First-principles data

Crystal	Space group	Method	Result
ScTi4N6	#63	DFT (r2SCAN)	resistivity times mean free path along worst axis 89.8 ×10⁻¹⁶ Ω m²
Sr3Pd4P4	#47	DFT (r2SCAN)	resistivity times mean free path along worst axis 41.4 ×10⁻¹⁶ Ω m²
BaCuSn4	Cmcm	DFT (r2SCAN)	resistivity times mean free path along worst axis 18.5 ×10⁻¹⁶ Ω m²
CaMg3Rh4	P4/mmm	DFT (r2SCAN)	resistivity times mean free path along worst axis 9.89 ×10⁻¹⁶ Ω m²
La3Pt2Si4	#12	DFT (r2SCAN)	resistivity times mean free path along worst axis 43.7 ×10⁻¹⁶ Ω m²
Hf7Pt3	P63mc	DFT (r2SCAN)	resistivity times mean free path along worst axis 31.0 ×10⁻¹⁶ Ω m²
SrPdBi	#194	r²SCAN+rVV10	resistivity times mean free path along worst axis 32.3 ×10⁻¹⁶ Ω m²; spin polarisation of current -4 %
CaBiOsO6	P-31c	DFT (r2SCAN)	resistivity times mean free path along worst axis 112 ×10⁻¹⁶ Ω m²; spin polarisation of current 100 %
GaCrSnO6	#102	r²SCAN+U	resistivity times mean free path along worst axis 993 ×10⁻¹⁶ Ω m²; spin polarisation of current 100 %
La3RuAg	#2	DFT (r2SCAN)	resistivity times mean free path along worst axis 34.3 ×10⁻¹⁶ Ω m²
Hf4AuGeN2	#187	DFT (r2SCAN)	resistivity times mean free path along worst axis 46.3 ×10⁻¹⁶ Ω m²
YZr8	#139	DFT (r2SCAN)	resistivity times mean free path along worst axis 10.1 ×10⁻¹⁶ Ω m²
Sr3Ni2Ge4	#12	DFT (r2SCAN)	resistivity times mean free path along worst axis 186 ×10⁻¹⁶ Ω m²
Sr2AuSn	#11	DFT (r2SCAN)	resistivity times mean free path along worst axis 92.6 ×10⁻¹⁶ Ω m²
RuRhIn2	#123	DFT (r2SCAN)	resistivity times mean free path along worst axis 14.2 ×10⁻¹⁶ Ω m²
Mg3Pt2Zn2	#12	DFT (r2SCAN)	resistivity times mean free path along worst axis 9.69 ×10⁻¹⁶ Ω m²